| formula | space group | system | method | shear modulus (Hill average) [GPa] | Young's modulus (Hill average) [GPa] | elastic constant C11 [GPa] | elastic constant C12 [GPa] | elastic constant C44 [GPa] | Poisson's ratio (Hill average) |
|---|---|---|---|---|---|---|---|---|---|
| V4CN3 | Pm-3m | on the lattice of Ti4CN3 | PET-OMat-S (machine-learned potential) | 132.6 | 322.2 | 344.8 | 110.0 | 143.8 | 0.215 |
| Pd-Au compound PdAu3 | Pm-3m | on the lattice of NiAu3 | EAM (force field) | 46.44 | 129.8 | 244.9 | 194.1 | 69.51 | 0.398 |